Q: What does r²SCAN on HSE06 geometries give for zinc replacing titanium in anatase titanium dioxide (charge -1, spin 1/2, about C2v symmetry, nucleus: O with 2 Ti at 2.07 Å and 1 Zn at 2.21 Å, with the most spin) (remark: this charge is never the stable one)?
A: The e²qQ/h for ¹⁷O is -13.5 MHz and the Voronoi atomic spin population ρ is 0.846 electrons.

Q: What does HSE give for the complex formed by nitrogen replacing oxygen and silicon replacing aluminum in theta-aluminum oxide (charge +1, spin 1/2, on the Al site with 4 O at a mean 1.77 Å and the O site with 3 Al at a mean 1.79 Å, about C1 symmetry, nucleus: O with 1 Si at 1.64 Å and 2 Al at 1.97 to 1.98 Å, 2.69 Å from the atom with the most spin) (remark: the sign means little, as η is near 1)?
A: The e²qQ/h for ¹⁷O is -3.92 MHz and the η is 0.94.

Task: estimate the r²SCAN on HSE06 geometries result for the complex formed by germanium replacing zirconium and titanium replacing zirconium in baddeleyite (zirconium dioxide) (charge +1, spin 1/2, about C1 symmetry, nucleus: O with 3 Zr at 2.12 to 2.22 Å and 1 Ti at 2.37 Å, 2.51 Å from the atom with the most spin) (remark: a lower, rearranged state exists).
Answer: e²qQ/h for ¹⁷O -0.99 MHz and Voronoi atomic spin population ρ 0.022 electrons

Task: estimate the r²SCAN on HSE06 geometries result for the complex formed by strontium replacing hafnium and an oxygen vacancy defect in monoclinic hafnia (charge -1, spin 1/2, on the O site with 3 Hf at a mean 2.08 Å, about C1 symmetry, nucleus: O with 4 Hf at 2.15 to 2.29 Å, 2.15 Å from the atom with the most spin).
Answer: e²qQ/h for ¹⁷O -0.96 MHz and Voronoi atomic spin population ρ 0.018 electrons

Task: estimate the r²SCAN on HSE06 geometries result for F on O's site next to W on Hf's site in HfZrO4 in Pc (polar orthorhombic phase, Hf and Zr in alternate (001) planes, charge +1, spin 1, on the O site with 2 Hf and 1 Zr at a mean 2.11 Å, about C1 symmetry, nucleus: O with 1 W at 2.06 Å, 1 Hf at 2.15 Å and 2 Zr at 2.18 to 2.29 Å, 2.06 Å from the atom with the most spin).
Answer: e²qQ/h for ¹⁷O -1.68 MHz and Voronoi atomic spin population ρ 0.060 electrons

Task: estimate the r²SCAN on HSE06 geometries result for the complex formed by aluminum replacing gallium and calcium replacing gallium in beta-gallium(III) oxide (charge +1, spin 1, on the Ga site with 6 O at a mean 2.00 Å and the Ga site with 6 O at a mean 2.00 Å, about C1 symmetry, nucleus: O with 2 Ga at 1.90 to 2.07 Å and 1 Ca at 2.31 Å, with the most spin).
Answer: e²qQ/h for ¹⁷O -11.5 MHz and Voronoi atomic spin population ρ 0.723 electrons

Task: estimate the HSE result for vanadium (V, which isn't a vacancy) on Hf's site in HfSiO4 in I41/amd (charge -2, spin 3/2, about C2v symmetry, nucleus: O with 1 Si at 1.60 Å, 1 V at 2.12 Å and 1 Hf at 2.16 Å, 2.12 Å from the atom with the most spin, mean of 2 alike) (remark: the sign means little, as η is near 1).
Answer: e²qQ/h for ¹⁷O -2.62 MHz and η 0.95

Task: estimate the r²SCAN on HSE06 geometries result for the complex formed by germanium replacing silicon and magnesium replacing silicon in quartz (silica) in P3221, trigonal (charge -1, spin 1/2, about C1 symmetry, nucleus: O with 1 Si at 1.61 Å and 1 Mg at 1.92 Å, 2.57 Å from the atom with the most spin) (remark: HSE06, which gave the structure, may spread the hole too far).
Answer: e²qQ/h for ¹⁷O -5.73 MHz and Voronoi atomic spin population ρ 0.386 electrons